r²SCAN+rVV10//rev-vdW-DF2 predicts that dissociation of adsorbed Si<sub>3</sub>H<sub>8</sub> into adsorbed SiH<sub>3</sub>SiH<sub>2</sub>SiH<sub>2</sub> and adsorbed H on Ni-terminated δ-Ni<sub>2</sub>Si(100), axes ordered b < a < c, at a CH<sub>2</sub>CHCH<sub>2</sub> precoverage of 2.9 nm⁻² (slab area 1.05 × 10⁻¹⁴ cm² per cell) (remark: the same calculation in rev-vdW-DF2 missed its lab check on clean surfaces' barriers; the layer rearranges into a higher form than its reference, and a lower one may exist; an adsorbate has partly split) has a reverse E<sub>a</sub> relative to isolated adsorbed products of 0.56 eV. optB86b-vdW on r²SCAN geometries predicts that a Ge-on-C substitution in Ta<sub>2</sub>C (ditantalum carbide) in P-3m1, no. 164 (remark: not checked against measurements) has a dissolution energy of Ge with bulk Ge and diamond as reference states of 4.91 eV. DLPNO-CCSD(T)/CBS//B3LYP-D4 plus ωB97M-V/SMD solvation gives the cleavage of the Si–O bond by aqueous HF<sub>2</sub>⁻ in the SiF<sub>3</sub>-OSiH<sub>3</sub> cluster model of SiO<sub>2</sub> (with 3 extra explicit water molecules and 1 M etchant, via an associative route other than the lowest route identified) (remark: this method missed its lab check) a Gibbs free energy of activation ΔG‡ at 25 °C for the greatest climb from the reactants or any previously reached minimum of 24.0 kJ mol⁻¹. RPBE on r²SCAN geometries predicts that one impact of a neutral 25 eV Ar atom on α-quartz SiO<sub>2</sub>(0001) with 9.7 geminal silanols per nm², F-substituted at 6.3 OH sites per nm² (incidence along the surface normal, lateral distance 0.42 Å to an F at the top and 1.70 Å to a H 0.1 Å below the top, slab temperature 0 K) (remark: not checked against measurements; one trajectory, not a mean) has a ΔE from the pre-impact slab and free projectile to the relaxed slab and everything that left it, at rest of 4.33 eV. r²SCAN gives N on O's site next to Zr on La's site in hexagonal La2O3 in P-3m1 (charge 0, at a 4-fold site of O, C3v symmetry, atom: the defect's N, with 1 Zr, 3 La and 3 O as neighbours) a largest wavenumber from the one-atom partial Hessian (rest of the lattice frozen) of 651 cm-1, an Einstein-oscillator wavenumber ν̃_E for one atom vibrating along its second-stiffest axis in an otherwise rigid lattice of 486 cm-1 and a lowest principal Einstein frequency of the atom with the rest of the lattice held fixed of 485 cm-1. rev-vdW-DF2 gives Si2H6 adsorbed on Mo(321) precovered with 3.0 (CH3)3CN per nm² (1.67 nm² cell) (remark: this method missed its lab check on clean surfaces; an adsorbed state may be short-lived; only a state on top of the layer, and a chemisorbed one may have been missed; it may split as it lands; the layer has a lower arrangement that the search missed) an adsorption energy, with more negative values meaning stronger binding of -0.36 eV. HSE06 predicts that a Si vacancy near the interface of SiO2 on Si0.75Ge0.25(110) strained to Si (8.7 Å into the Si0.75Ge0.25 from interface 1, at a site bonded to 4 Si) (remark: one site in one model; a nearby site is lower; a lower state of another sort isn't counted; this method missed its lab check) has an ε(-1/-2) − E<sub>VBM</sub>, a-SiO<sub>2</sub> of 4.41 eV and a (-1/-2) charge transition level below the CBM of amorphous SiO<sub>2</sub> of 3.06 eV. PBEsol on HSE06 geometries predicts that Co on Zr's site in monoclinic ZrO2 in P21/c (charge +1, spin 2, about C1 symmetry, nucleus: Zr with 7 O at 2.04 to 2.28 Å, 3.15 Å from the atom with the most spin) (remark: hardly checked against measurements for such a metal; a lower, rearranged state exists; the ground state is unsure; another electronic state than HSE06's; the isotropic part lacks core polarization) has a ⁹¹Zr dipolar hyperfine term T (A∥ = a<sub>iso</sub> + 2T) of -0.87 MHz. harmonic transition-state theory on rev-vdW-DF2 gives the loss of one F atom from adsorbed IrF<sub>6</sub> to the Ir(111) surface, leaving IrF<sub>5</sub>* and F*, at a zinc precoverage of 15.5 atoms per nm² (slab area 1.03 × 10⁻¹⁴ cm² per cell) (remark: this method missed its lab check on clean surfaces' barriers; may be too fast, as any rise to the separated fragments isn't counted) a base-10 logarithm of the forward reaction rate constant in s⁻¹ at 200 °C of 11.1, a base-10 logarithm of the forward reaction rate constant in s⁻¹ at 300 °C of 11.5, a base-10 logarithm of the forward reaction rate constant in s⁻¹ at 400 °C of 11.7 and a log10 of the reaction probability per gas-surface collision at 300 °C of 0.0. r²SCAN predicts that an O atom (bonded to 2 In and 1 Ga at 1.80 to 2.25 Å) in non-crystalline In-Ga oxide of metal composition In:Ga = 1:2 (quenched structure 6, no defects) (remark: such values missed their lab check; a learned potential made the glass) has a ¹⁷O quadrupole coupling constant (C_Q) of 4.49 MHz and an EFG asymmetry parameter η of 0.52. TASK gives a Si vacancy with N in place of C beside it near the interface of nitrided SiO2 on the polar faces of 4H-SiC (3.2 Å deep on the 4H-SiC side of interface 1, nitrided SiO<sub>2</sub>/Si-face 4H-SiC(0001)) (remark: one site in one model; one charge is only metastable; includes a wider rearrangement of the stack; a broken-symmetry spin state; the same calculation in HSE06 missed its lab check) a thermodynamic transition level ε(+1/0) relative to the 4H-SiC valence band maximum of -0.01 eV. r²SCAN+rVV10//rev-vdW-DF2 gives the reaction CH3CH* → CH3C* + H* on Si/Ti-terminated Ti5Si3(0001) (remark: the same calculation in rev-vdW-DF2 missed its lab check; run without spin, with rev-vdW-DF2's change with spin added; the program warned about an electronic state) a transition-state energy relative to the adsorbed reactant of 0.50 eV. transition-state theory on HSE06-D3(BJ)//r²SCAN+rVV10 with a ωB97M-V cluster correction gives the etch step (*Si)(*SiH)2Si• + C2F6(g) → (*Si)(*SiH)2SiF + CF3(CF2)(g) (the dangling bond taking F from C2F6) on Si(110), with one H on each top Si atom (1.25 nm² cell) (remark: r2SCAN+rVV10 missed its lab check on barriers; semilocal DFT tends to lower or remove radicals' barriers) a log₁₀ of the barrier-crossing rate (s⁻¹ per free site) from the gas phase at 25 °C and 1 Torr of -20.0, a log₁₀ of the barrier-crossing rate (s⁻¹ per free site) from the gas phase at 250 °C and 1 Torr of -10.4, a log₁₀ of the barrier-crossing rate (s⁻¹ per free site) from the gas phase at 600 °C and 1 Torr of -5.1, a log10 k (k in s⁻¹, reaction from the adsorbed state, 25 °C) of -10.8 and a log10 k (k in s⁻¹, reaction from the adsorbed state, 250 °C) of -0.6. HSE06 gives N on O's site next to Ti on Mg's site in MgO in Fm-3m (charge 0, spin 1/2, about C4v symmetry, nucleus: Mg with 5 O at 2.09 to 2.14 Å and 1 N at 2.12 Å, 2.91 Å from the atom with the most spin, mean of 4 alike) (remark: the isotropic part lacks core polarization) a principal value of A(²⁵Mg) with the lowest magnitude of 0.01 MHz, a ²⁵Mg principal hyperfine coupling constant of intermediate magnitude of 0.52 MHz and a ²⁵Mg HFC principal component A<sub>ii</sub> (largest in magnitude) of 0.59 MHz. r²SCAN on HSE06 geometries predicts that a pair made of a Mg-on-Hf substitution and interstitial H in o-hafnium(IV) oxide in Pca2<sub>1</sub>, no. 29 (charge 0, spin 1/2, about C1 symmetry, nucleus: Hf with 7 O at 2.02 to 2.24 Å, 2.24 Å from the atom with the most spin) (remark: this charge is never the stable one; the electron may be partly the host's own) has a net unpaired spin inside the atomic Voronoi polyhedron of -0.010 electrons. r²SCAN-D4/SMD//B3LYP-D4 predicts that the aqueous cleavage of the Mo-O bond of MoO2(OH)-OMoO2OH (a cluster model of MoO3) by Cl⁻ (3 further explicit waters, etchant at 1 mol/L, an alternative to the lowest path found, a path on which the metal first binds the new group) (remark: this method missed its lab check; the metal has fewer neighbors than in many solids, so may react far more easily than its film; the metal may hold too few waters; ωB97M-V's barriers on metals are below measured ones; forms with a further bridge, which can be much lower, were left out) has a Gibbs free energy of activation ΔG‡ at 25 °C for the greatest climb from the reactants or any previously reached minimum of 37.0 kJ mol⁻¹.